Calculated properties

- BaSn3Te4 in Cmmm: DFT (PBEsol) volume 34.0 Å³ per atom
- Ga3InSTe3 in #156, under an applied pressure of 1 GPa: HSE06+D3 calculated band gap 1.14 eV
- K2NiF4-type Ca2SiO4 in I4/mmm, +1% biaxial strain in the (100) plane: rigid-ion Morse (force field) lowest optical phonon at the zone centre (negative if imaginary) 181.8 cm⁻¹
- Br5HfIRb2 in #107: r2SCAN0 calculated smallest direct gap 4.729 eV